Simulation summary

SrTiO<sub>3</sub> (perovskite, 4 f.u. cell, 1 La in place of Sr, 1 Al in place of Ti) (lowest-energy arrangement considered, 0% biaxial epitaxial strain, (111) film, SG P1) was studied in DFT (PBEsol) (remark: not checked against measurements; for one orientation of the dopants), where its strain energy relative to the stress-free cell equals 0.5 meV per formula unit and its mean in-plane stress (positive if tensile) equals 0.1 GPa.

perovskite-type SrTiO<sub>3</sub> (pseudomorphic (110) film on SrRuO<sub>3</sub>, Cc symmetry) was studied in DFT (PBEsol) (remark: not checked against measurements), where its strain energy relative to the stress-free cell equals 0.0 meV per formula unit, its mean in-plane stress (positive if tensile) equals 0.5 GPa and its imposed biaxial strain (positive if tensile) equals 0.19 %.